Computed values

Within DFT (LDA), rhombohedral Au₃InSnBi (space group R3) (remark: doubtful: it includes the strain energy of another functional's geometry) is found to have a formation energy of -0.07 eV per atom.

CuCaSiGe<sub>2</sub> (space group I4mm) was studied in DFT-r2SCAN, where its formation energy equals -0.28 eV per atom.

Within DFT-PBEsol, CdLiRbSeS (space group C222<sub>1</sub>) is found to have a formation energy of -1.05 eV per atom.

Within DFT-r2SCAN, V<sub>2</sub>Zr<sub>4</sub>CN<sub>5</sub> (space group P3m1) is found to have a formation energy of -1.33 eV per atom.